Computed values

At the LDA level, a neutral H interstitial in SrMg2Rh2 (I4/mmm) (25-atom cell, from the pure elements) (remark: doubtful: it includes the strain energy of another functional's geometry) shows a defect formation enthalpy ΔHf of -0.86 eV.

According to LDA, V_{Hg} (q = 0) (site 2 of 2) in Hg3Zn5Te8 (Cm, monoclinic) (32-atom cell, from the pure elements) (remark: doubtful: it includes the strain energy of another functional's geometry) has a defect formation enthalpy ΔHf of 1.78 eV.